{"formula": "α-cristobalite SiO2(101) surface with 4.9 single silanol groups per nm²", "case": "band of the antisymmetric C-H stretch of CH3 bonded to C (the lower in wavenumber of 2 such; 2 modes per cell) at the reacting site after the step O-H* + Hf(MeCp)2Me(OMe) → O-Hf(MeCp)2(OMe)* + CH4, 1.6 nm² surface cell", "xc": "r2SCAN+rVV10", "remark": "such values missed their lab check in r2SCAN+rVV10; the product may have lower forms", "harmonic wavenumber of the lowest mode in the band [cm-1]": 3082, "highest harmonic frequency in the band [cm-1]": 3092}
{"formula": "otherwise H-terminated Si(110)", "case": "band of the bend of SiH bonded to three Si (the lower in wavenumber of 2 such; 2 modes per cell) at the reacting site after the step Si2H6(g) → SiH3* + SiH3* (at two bonded surface atoms (bare Ge and bare Ge)), 1.3 nm² surface cell", "xc": "r2SCAN+rVV10", "remark": "the product may have lower forms", "harmonic wavenumber of the lowest mode in the band [cm-1]": 608, "highest harmonic frequency in the band [cm-1]": 615}
{"formula": "Ge(100)-(2×1), with one OH and one H on each dimer, and every OH on the same side of the row", "case": "band of the bend of OH bonded to Ge (4 modes per cell) at the reacting site before the step O-H* + SiMe3(NMe2) → O-SiMe3* + HNMe2, 1.3 nm² cell", "xc": "r2SCAN+rVV10", "harmonic wavenumber of the lowest mode in the band [cm-1]": 927, "highest harmonic frequency in the band [cm-1]": 949}
{"formula": "In2O3(111) (bixbyite, hydroxylated, 3.4 bridging OH/nm²)", "case": "band of the antisymmetric C-H stretch of CH3 bonded to Si (6 modes per cell) at the reacting site after the step O-H* + SiMe3(NMe2) → O-SiMe3* + HNMe2, 1.8 nm² surface cell", "xc": "r2SCAN+rVV10", "remark": "such values missed their lab check in r2SCAN+rVV10; noisy force constants; the product may have lower forms", "harmonic wavenumber of the lowest mode in the band [cm-1]": 3048, "highest harmonic frequency in the band [cm-1]": 3096, "vibrational wavenumber (harmonic, probing field normal to the surface) [cm-1]": 3083, "harmonic vibrational frequency (E ∥ surface) [cm-1]": 3073}
{"formula": "hydroxylated monoclinic HfO2(-111), with 2.3 terminal OH and 2.3 bridging OH per nm²", "case": "band of the skeletal bend at W bonded to five F and two O (mixed with the Hf-F stretch of F bonded to Hf and W; skeletal bend at Hf bonded to F and six O; the 2nd highest in wavenumber of 3 such; 3 modes per cell) at the reacting site after the step O-H* + WF6 → O-WF5* + HF, 1.3 nm² cell", "xc": "r2SCAN+rVV10", "remark": "such values missed their lab check in r2SCAN+rVV10; the product may have lower forms; less sure, as it couples to atoms that were held", "harmonic wavenumber of the lowest mode in the band [cm-1]": 403, "highest harmonic frequency in the band [cm-1]": 450, "vibrational wavenumber (harmonic, probing field normal to the surface) [cm-1]": 415, "harmonic vibrational frequency (E ∥ surface) [cm-1]": 424}
{"formula": "bare AlN(10-10)", "case": "band of the antisymmetric C-H stretch of CH3 bonded to N (4 modes per cell) at the reacting site after the step SiMe3(NMe2) → SiMe3* + NMe2*, 0.9 nm² surface cell", "xc": "r2SCAN+rVV10", "remark": "the product may have lower forms", "harmonic wavenumber of the lowest mode in the band [cm-1]": 2946, "highest harmonic frequency in the band [cm-1]": 2980, "vibrational wavenumber (harmonic, probing field normal to the surface) [cm-1]": 2957, "harmonic vibrational frequency (E ∥ surface) [cm-1]": 2966}
{"formula": "hydroxyl-covered (0001) face of alpha-Al2O3 with 15.3 bridged OH groups/nm²", "case": "band of the O-H stretch of hydrogen-bonded OH bonded to two Al and Hf (2 modes per cell) at the reacting site after the step O-H* + HfI4 → O-HfI3* + HI, 1.4 nm² surface cell", "xc": "r2SCAN+rVV10", "remark": "such values missed their lab check in r2SCAN+rVV10; the product may have lower forms", "harmonic wavenumber of the lowest mode in the band [cm-1]": 3361, "highest harmonic frequency in the band [cm-1]": 3384}
{"formula": "W(110), with half a layer of O in threefold hollows (2×1)", "case": "band of the antisymmetric W-O stretch of O bonded to three W (the lower in wavenumber of 2 such; 8 modes per cell), 1.1 nm² cell", "xc": "r2SCAN+rVV10", "remark": "such values missed their lab check in r2SCAN+rVV10", "harmonic wavenumber of the lowest mode in the band [cm-1]": 377, "highest harmonic frequency in the band [cm-1]": 391}
{"formula": "pristine β-Si3N4(0001)", "case": "band of the twist of CH2 bonded to C and N (mixed with the wag of CH2 bonded to C and N; the higher in wavenumber of 2 such; 3 modes per cell) at the reacting site after the step Hf(NEtMe)4 → Hf(NEtMe)3* + NEtMe*, 1.5 nm² surface cell", "xc": "r2SCAN+rVV10", "remark": "such values missed their lab check in r2SCAN+rVV10; the product may have lower forms", "harmonic wavenumber of the lowest mode in the band [cm-1]": 1325, "highest harmonic frequency in the band [cm-1]": 1340}
{"formula": "hydroxylated β-Ga2O3(010), with 5.8 terminal OH and 5.8 bridging OH per nm²", "case": "band of the bend of OH bonded to two Ga (mixed with the bend of OH bonded to Ga; the 4th highest in wavenumber of 6 such; 2 modes per cell), 1.4 nm² cell", "xc": "r2SCAN+rVV10", "remark": "such values missed their lab check in r2SCAN+rVV10; noisy force constants", "harmonic wavenumber of the lowest mode in the band [cm-1]": 1028, "highest harmonic frequency in the band [cm-1]": 1034}